Sr4MgGa2 (space group R-3m) / DFT (r2SCAN) (remark: metallic, and in good metals electrons carry most of the heat) / bulk over shear modulus 1.84 / longitudinal sound speed 3.41 km/s / transverse sound speed 1.92 km/s / mean sound speed 2.13 km/s / Debye temperature 194 K / minimum lattice thermal conductivity 0.38 W/(m K)
ScIrGa4 (space group Cmcm) / DFT (r2SCAN) / states at Fermi level with spin-orbit coupling 0.31 per eV per atom
ZrI5 (space group P-1) / r²SCAN+rVV10 / energy above hull 64 meV/atom / cohesive energy 3.03 eV/atom / density 4.67 g/cm³ / formation energy with spin-orbit coupling -0.808 eV/atom
C8H12N2O5 (space group P-1) / r²SCAN+rVV10 / volume 9 Å³/atom